Calculated properties

EuIrAl$_4$Si$_2$ (P4/mmm)
functional: PBEsol+SOC
density of electronic states g(E) within roughly 0.4 eV on either side of the Fermi level: 0.592 states/eV per atom
largest on-site spin moment: 6.455 Bohr magnetons
maximum absolute m$_{orb}$ over all atomic sites: 0.271 Bohr magnetons

Ti$_2$AgCuAl$_2$ (Amm2), neutral Ag$_{\mathrm{Ti}}$ (next to 3 Ag, 5 Al, 4 Cu and 4 Ti), simulation box of 36 atoms
functional: DFT-PBEsol
density of electronic states g(E) within roughly 0.4 eV on either side of the Fermi level: 0.810 states/eV per atom
near-E$_F$ spin polarization: -4.64 %
cell spin magnetic moment: 7.705 Bohr magnetons
largest on-site spin moment: 0.880 Bohr magnetons

K2Sc2Bi2Se (I4/mmm), neutral Sc vacancy, 35-atom cell
functional: r2SCAN+rVV10+SOC
remark: doubtful: the cell, or its vacuum, may be too small for this result
density of electronic states g(E) within roughly 0.4 eV on either side of the Fermi level: 0.303 states/eV per atom

Cu6Zn5Al (Cmmm)
functional: hybrid DFT (HSE06)
density of electronic states g(E) within roughly 0.4 eV on either side of the Fermi level: 0.192 states/eV per atom

ZnGa8Al2 (P4/mmm), neutral Al vacancy, 33-atom cell
functional: mBEEF
density of electronic states g(E) within roughly 0.4 eV on either side of the Fermi level: 0.375 states/eV per atom

Ba$_5$Ag$_3$ (Fmmm), Cu$_{\mathrm{Ag}}$ (10-fold site), 1/12 substitution
functional: DFT-PBEsol
density of electronic states g(E) within roughly 0.4 eV on either side of the Fermi level: 1.001 states/eV per atom

SrMgRh$_4$ (F-43m)
functional: DFT (r2SCAN)
density of electronic states g(E) within roughly 0.4 eV on either side of the Fermi level: 1.020 states/eV per atom

GdPd$_2$Si (Pnma)
functional: hybrid DFT (HSE06)
density of electronic states g(E) within roughly 0.4 eV on either side of the Fermi level: 0.307 states/eV per atom
near-E$_F$ spin polarization: 9.80 %
largest on-site spin moment: 7.102 Bohr magnetons